First-principles data

At the mBJ level, Cs3NaS (space group Pm-3m) shows a hole effective mass mh* harmonically averaged over directions of 1.101 m0.
At the r²SCAN level, ScCu2YO4 (space group P-3m1) (remark: doubtful) shows a hole effective mass mh* harmonically averaged over directions of 4.672 m0.
At the GGA-PBEsol level, RbZn4P3 (space group R-3m) (remark: doubtful: the gap is so narrow that the bands may be inverted) shows a hole effective mass mh* harmonically averaged over directions of 0.209 m0.
According to DFT-LDA, Sc2SSeTe (space group P2_1/m) has a hole effective mass mh* harmonically averaged over directions of 0.326 m0.
At the PBEsol+U level, MgZn5Te6 (space group P3m1) shows a hole effective mass mh* harmonically averaged over directions of 0.309 m0.
According to r2SCAN+SOC, Cs2ZnSnTe4 (space group I-42m) has a hole effective mass mh* harmonically averaged over directions of 0.488 m0.
According to OFR2, Cd3ZnSeTe3 (space group Pmm2) has a hole effective mass mh* harmonically averaged over directions of 0.196 m0.
According to MVS, Al2B4AsP3Sb2 (space group Cm) has a hole effective mass mh* harmonically averaged over directions of 0.281 m0.
At the GGA-PBEsol level, RbMgTeI (space group P3m1) shows a hole effective mass mh* harmonically averaged over directions of 0.477 m0, a G_Hill of 8.17 GPa, a Young's modulus (Voigt–Reuss–Hill average) of 21.71 GPa, a C11 of 33.82 GPa and a C12 of 13.23 GPa.
At the HSE level, SrMg3Si2 (space group Pn-3m) (remark: doubtful) shows a hole effective mass mh* harmonically averaged over directions of 1.427 m0.
According to GGA-PBEsol, Ca2BrCl7 (space group P1) has a hole effective mass mh* harmonically averaged over directions of 1.857 m0, a G_Hill of 7.93 GPa, a Young's modulus (Voigt–Reuss–Hill average) of 20.14 GPa, a maximum zone-centre phonon frequency ω_max of the modelled cell of 364.2 cm^-1, an energy of mixing ΔE_mix (reference states: CaCl4 and CaBr4, both in space group P-1) of 11.44 meV per atom and a νH of 0.269.
At the DFT-LDA level, Te4O4Se3S (space group Cm) shows a hole effective mass mh* harmonically averaged over directions of 0.698 m0.
According to DFT-LDA, Rb4Na2PAs (space group P-6m2) (remark: doubtful: the gap is so narrow that the bands may be inverted) has a hole effective mass mh* harmonically averaged over directions of 0.868 m0.
According to r2SCAN+D3(BJ), Ba4O3 (space group P-43m) has a hole effective mass mh* harmonically averaged over directions of 0.493 m0.
According to r²SCAN, Na3Ca3P2Sb (space group P-62m) has a hole effective mass mh* harmonically averaged over directions of 0.444 m0.
According to DFT-LDA, Cs2Cd2SnTe4 (space group C2/m) has a hole effective mass mh* harmonically averaged over directions of 0.721 m0.
At the r²SCAN level, KNaLiSb (space group R3m) (remark: doubtful) shows a hole effective mass mh* harmonically averaged over directions of 0.541 m0.
At the SCAN+rVV10 level, Ba3In4O9 (space group R-3) (remark: doubtful) shows a hole effective mass mh* harmonically averaged over directions of 1.296 m0.
At the r²SCAN level, InAlS2 (space group Ima2) shows a hole effective mass mh* harmonically averaged over directions of 0.606 m0.
According to HSE, Na2TaNbO6 (space group Imm2) (remark: doubtful) has a hole effective mass mh* harmonically averaged over directions of 1.551 m0.
According to rev-vdW-DF2, Li4AgNI2 (space group Immm) has a hole effective mass mh* harmonically averaged over directions of 1.185 m0.
According to PBEsol+D3, RbK4AuSb2 (space group R-3m) has a hole effective mass mh* harmonically averaged over directions of 0.697 m0.
At the GLLB-SC level, Pb2SeS3 (space group Pm) shows a hole effective mass mh* harmonically averaged over directions of 0.392 m0.
According to GGA-PBEsol, Ca4N2ClI (space group R-3m) has a hole effective mass mh* harmonically averaged over directions of 0.565 m0, a G_Hill of 38.98 GPa, a Young's modulus (Voigt–Reuss–Hill average) of 96.04 GPa, a C11 of 127.8 GPa and a C12 of 36.94 GPa.